Calculated properties

Q: What does r2SCAN+rVV10 give for the band of the rock of CH3 bonded to N (mixed with the antisymmetric deformation of CH3 bonded to N; the highest in wavenumber of 3 such; one mode per cell) at the reacting site before the step O-Hf(C5H5)(NMe2)(OH)* + H2O → O-Hf(C5H5)(OH)2* + HNMe2 (earlier: HfCp(NMe2)3 binds at O-H and loses NMe2 as HNMe2, then H2O replaces the grafted group's NMe2 with OH, releasing HNMe2) on OH-terminated α-cristobalite SiO₂(101) with 4.9 single Si-OH groups per nm² (cell area 1.6 nm²)?
A: The weight of the assigned motion in the band is 67 %.